First-principles data

WVO4 (Cmmm), (010) surface, 3.4 Å film | WC | net magnetic moment: 0.43 μB per atom
TaW2Mo (Cmm2), (010) surface, 6.8 Å film | DFT-PBEsol | surface energy: 3.34 J/m²
hafnium(IV) sulfide, I replacing S in a sheet, substituted fraction x = 1/24 | DFT (LDA) (remark: doubtful) | work function: 5.23 eV
Sn3SiC4 (P-43m) | DFT-PBE | density: 6.095 g/cm³ | mean distance to the nearest neighbour: 2.034 Å | lattice constant a: 4.902 Å | mean distance from C to its 4 nearest neighbours: 2.127 Å
TiCu (P-6m2), (11-20) surface, 4.0 Å film | DFT (LDA) (remark: doubtful: it includes the strain energy of another functional's geometry) | surface energy: 2.18 J/m²
rhombohedral Ga₅P₃As₂ (R3m, rhombohedral), (112̄0) slab, thickness t = 7.8 Å | MACE-MPA-0 (machine-learned potential) | surface energy: 0.64 J/m²
K3SbSe4 (R3c) | DFT-r2SCAN | formation energy: -1.03 eV per atom
orthorhombic lanthanum orthotantalate (Cmc2₁, orthorhombic), (010) slab, thickness t = 15.0 Å | DFT-PBE | surface energy: 0.67 J/m²